DFT-r2SCAN run on GaMo₂B (P6₃/mmc, #194) finished: mean Bader basin volume (Mo) = 14.4 Å³, mean Bader basin volume (Ga) = 16.0 Å³, mean Bader basin volume (B) = 9.2 Å³
r2SCAN+U run on Co3Sn(PO4)4 (Pm) finished: electron density of states mass = 11 m_e, effective density of conduction states at 300 K = 9.5e+20 per cm³, distance to the next conduction band of its spin = 0.00 eV, hole mass = 8.5 m_e, hole density of states mass = 5.0 m_e, effective density of valence states at 300 K = 2.8e+20 per cm³
r2SCAN shifted to the HSE06 gap run on PbNa₂KF₈ (P2/m, #10) finished: refractive index at 589 nm (at 17° from c) = 1.39, refractive index at 589 nm (along b) = 1.42, refractive index at 589 nm (at 17° from a) = 1.54
r2SCAN+rVV10 run on AlAgBa₂S₄ (P2₁/c, #14) finished: hole mass (along b) = 0.50 m_e, hole mass (at 5° from c) = 2.2 m_e, hole mass (at 5° from the normal to the bc plane) = 11 m_e
r2SCAN+U run on Ca2TaWO6 (P21/m) finished: energy of formation = -2.99 eV per atom
DFT-r2SCAN run on AlMnZr (Amm2, #38) finished: resistivity times mean free path along worst axis = 34.7 ×10⁻¹⁶ Ω m², spin polarisation of current = 35 %
r2SCAN+U shifted to the HSE06 gap run on Rb3UO4 (Cmmm) finished: onset of direct absorption at 1 per μm = 4.24 eV, computed onset above band gap = 1.44 eV, onset of direct absorption at 10 per μm = 5.10 eV, direct absorption at 589 nm = 0.00 per μm, efficiency of an ideal solar cell 0.5 μm thick by direct absorption = 0.5 %
r2SCAN+rVV10 run on AuCsI₂Br (I4/mmm, #139) finished: quadrupole coupling size (I) = 1384 MHz, highest NQR line (I) = 415 MHz, field gradient Vzz (Br) = 42.9 ×10²¹ V/m², field gradient's asymmetry (Br) = 0.00, quadrupole coupling size (Br) = 321 MHz, highest NQR line (Br) = 160 MHz
r2SCAN+rVV10 run on HfLi₂Rb₂Se₄ (C2/m, #12) finished: computed least direct gap with spin-orbit coupling = 1.32 eV
r2SCAN+rVV10 run on ScLi₂RbBr₆ (R3̄, #148) finished: bulk modulus = 15 GPa
DFT-r2SCAN run on SnMgLa (P6₃/mmc, #194) finished: width of hyperbolic range = 0.00 eV, mean interband ε2 from 800 to 2500 nm = 20
r2SCAN+rVV10 run on C24H32CdN4O14S2 (P-1) finished: shear modulus = 6.8 GPa, Young's modulus = 18.1 GPa, Poisson ratio = 0.34, density = 1.76 g/cm³, hydrostatic bulk modulus = 13.6 GPa, universal anisotropy index = 11
DFT-r2SCAN run on WV₄S₈ (P6₃/mmc, #194) finished: states at the Fermi level per eV per atom of its element (W 5d) = 0.36, states at the Fermi level per eV per atom of its element (V 3d) = 0.10, states at the Fermi level per eV per atom of its element (S 3p) = 0.010
r2SCAN shifted to the HSE06 gap+SOC run on GaPoBr (Pnnm, #58) finished: computed onset above band gap = 0.04 eV, onset of direct absorption at 10 per μm = 2.11 eV, direct absorption at 589 nm = 9.8 per μm, efficiency of an ideal solar cell 0.5 μm thick by direct absorption = 30.9 %
DFT-r2SCAN run on AgSeS (P2/m, #10) finished: field gradient Vzz (Se) = 37.1 ×10²¹ V/m², field gradient's asymmetry (Se) = 0.03, field gradient Vzz (S) = 17.3 ×10²¹ V/m², field gradient's asymmetry (S) = 0.02, quadrupole coupling size (S) = 29.1 MHz, highest NQR line (S) = 14.6 MHz
DFT-r2SCAN run on SrTe₃O₈ (P4₂/m, #84) finished: mean Bader basin volume (Sr) = 16.1 Å³, mean Bader basin volume (Te) = 13.4 Å³, mean Bader basin volume (O) = 12.9 Å³
DFT-r2SCAN run on Ga₄Ti₂Hf (I4/mmm, #139) finished: field gradient Vzz (Hf) = 21.7 ×10²¹ V/m², field gradient's asymmetry (Hf) = 0.00, quadrupole coupling size (Hf) = 1771 MHz, highest NQR line (Hf) = 380 MHz, field gradient Vzz (Ti) = -3.95 ×10²¹ V/m², field gradient's asymmetry (Ti) = 0.00
DFT-r2SCAN run on Zr₂Hf₅N₂ (C2/m, #12) finished: shear modulus = 60.3 GPa, Young's modulus = 159 GPa, Poisson ratio = 0.31, density = 11.2 g/cm³, hydrostatic bulk modulus = 141 GPa, universal anisotropy index = 0.85
DFT-r2SCAN run on ScYLa₂S₄ (P2/m, #10) finished: elastic constant (C46) = 29.9 GPa
DFT-r2SCAN run on Ir₄CoY₂P₃ (P4̄m2, #115) finished: resistivity times mean free path along worst axis = 400 ×10⁻¹⁶ Ω m²
r2SCAN+rVV10 run on C₁₂H₈ClNO₅S (P1̄, #2) finished: electrons per atom (filled shells, N 2p) = 1.8, band centre from the valence band top (filled shells, N 2p) = -7.81 eV, electrons per atom (filled shells, S 3p) = 1.5, band centre from the valence band top (filled shells, S 3p) = -7.48 eV, electrons per atom (filled shells, Cl 3p) = 5.1, band centre from the valence band top (filled shells, Cl 3p) = -2.98 eV
DFT-r2SCAN run on GaAg₃Sr (I4mm, #107) finished: states at the Fermi level = 0.45 per eV per atom
DFT-r2SCAN run on CuNiNb₆ (I4/mmm, #139) finished: states at the Fermi level = 0.99 per eV per atom
DFT-r2SCAN run on GaCa₂Ge₂ (P4/mbm, #127) finished: mean Bader charge (Ca) = 1.33 e, mean Bader charge (Ga) = -0.41 e, mean Bader charge (Ge) = -1.13 e
DFT-r2SCAN run on CdBeO2 (I-42d) finished: gap slope with pressure = 21.7 meV/GPa, computed gap slope with log volume = -3.16 eV, computed least direct gap slope with log volume = -2.58 eV, hydrostatic bulk modulus = 145 GPa
DFT-r2SCAN run on Zn₃CuHf₃ (Imm2, #44) finished: states at Fermi level with spin-orbit coupling = 0.78 per eV per atom, cohesive energy with spin-orbit coupling = 3.96 eV/atom
r2SCAN+rVV10 run on CeOBr2 (P63/mmc) finished: energy of formation = -2.53 eV per atom
r2SCAN+rVV10 run on C4H2O4Pb (P21/c) finished: gap slope with pressure = -26.8 meV/GPa, computed gap slope with log volume = 0.57 eV, computed least direct gap slope with log volume = 0.57 eV, hydrostatic bulk modulus = 21.1 GPa
DFT-r2SCAN run on Ni₄HfB₄ (P4₂/nmc, #137) finished: absorption of a small sphere in water (400 to 700 nm) = 19 μm²/μm³, absorption of a small sphere in water (700 to 1350 nm) = 5.9 μm²/μm³
r2SCAN+U+rVV10 run on TiCaRbCl₆ (C2/c, #15) finished: site moments (Ti) = 0.84 μB
DFT-r2SCAN run on Ru₂NbMg (P4/mmm, #123) finished: nearest neighbours (Nb–Ru) = 2.67 Å, nearest neighbours (Mg–Ru) = 2.75 Å
DFT-r2SCAN run on ZnRhNiTa (F4̄3m, #216) finished: interband ε2 (0.5 eV) = 145, interband ε2 (0.75 eV) = 65, interband ε2 (1 eV) = 38, interband ε2 (1.25 eV) = 15, interband ε2 (1.5 eV) = 16, interband ε2 (2 eV) = 21